Computed values

ErCoAg (space group Imma, #74)
functional: PET-OMat-S (machine-learned potential)
polycrystalline shear modulus in the Voigt-Reuss-Hill approximation: 30.47 GPa
polycrystalline Young's modulus (Hill): 82.15 GPa
Poisson's ratio from the Hill-averaged bulk and shear moduli: 0.348
speed of sound (longitudinal, polycrystalline): 3.563 km/s
transverse sound velocity vt of the polycrystalline aggregate: 1.719 km/s
Debye temperature from elastic constants: 219.8 K